Simulation summary

| compound | space group | case | theory | remark | result |
|---|---|---|---|---|---|
| rhombohedral Ag3AuS2 (silver gold sulfide) | R32 | (0001)-oriented surface, 5.5 Å thick film | LDA | - | average nearest-neighbour interatomic distance 2.281 Å; film thickness (nucleus to nucleus) 4.624 Å; shortest nearest-neighbor distance 2.208 Å |
| monoclinic Cr3Se4 (110) | - | 10.5 Å thick film | PET-OMat-S (machine-learned potential) | - | surface energy 0.52 J/m^2 |
| tetragonal ZrMo2 intermetallic | I41/amd | Ti_Zr defect, (001)-oriented, in-plane biaxial strain of -0.8%, 1 of 8 sites doped | rev-vdW-DF2 | doubtful: it includes the strain energy of another functional's geometry | substitutional energy 0.51 eV |
| rhombohedral Ta2NbN3 (tantalum niobium nitride) | R32 | Hf_Ta defect, substituted fraction x = 1/8 | PET-OMAD-S (machine-learned potential) | - | substitutional energy -0.62 eV |
| rhombohedral MgRuN2 (magnesium ruthenium nitride) | R3m | (11-20)-oriented surface, 6.5 Å thick film | GGA-PBE | - | WF 3.87 eV |
| Ti4C3N | Pm-3m | Cl substituting for C, 1 in 12 | GGA-PBEsol | - | average DOS within approximately ±0.4 eV of the Fermi level 0.276 states/eV per atom |
| Pb3S2Se | I4/mmm | P substituting for S, 1 in 10 | PET-MAD-S 1.6 (machine-learned potential) | - | substitutional energy 1.53 eV |
| orthorhombic TiIrO4 (titanium iridium oxide) | Cmmm | (100)-oriented surface, 9.6 Å thick film | GGA-PBE | - | WF 5.96 eV |
| HfTaNbC3 | P-3m1 | - | GGA-PBE | - | average DOS within approximately ±0.4 eV of the Fermi level 0.275 states/eV per atom |
| wurtzite MgTe | P63mc | (10-10) surface, 8.0 Å film | WC | - | E_vac − E_VBM 5.86 eV |
| trigonal CuInSSe (11-20) | P3m1 | 6.0 Å thick film | MS2 | - | E_vac − E_VBM 5.07 eV |
| rhombohedral BaPb3 intermetallic | R-3m | (0001)-oriented surface, 14.3 Å thick film | SevenNet-l3i5 (machine-learned potential) | - | surface energy 0.14 J/m^2 |